An F atom (bonded to Mo, and to 2 Mo of the surface; one of 2 alike) of intact adsorbed MoF6 on Mo(110) with one threefold-site O atom per two top-layer Mo atoms (2×1 periodicity) (coverage 0.89 per nm²) was studied in r²SCAN+rVV10 (remark: partly dissociated, with a bond stretched by over 18%; at best metastable, as a reacted form is lower; a bond of the surface opens), where its d(F–Mo) equals 2.15 Å, its d_min(F_ads–Mo_surf) equals 2.18 Å, its maximum bond length r_max(F–Mo_surf) equals 2.34 Å and its height h above the top non-H atom of the adsorbate-free slab equals 0.7 Å.